DFT results

Formula	Case	Method	Remark	Average bond length for the stretching mode [Å]
α-cristobalite SiO2(101) with 4.9 single silanols per nm²	band of the antisymmetric Si-O stretch of O bonded to two Si (one mode per cell) at the reacting site after the step O-H* + SiMe3(NC4H8) → O-SiMe2(NC4H8)* + CH4, 1.6 nm² cell	rev-vdW-DF2	the product may have lower forms	1.633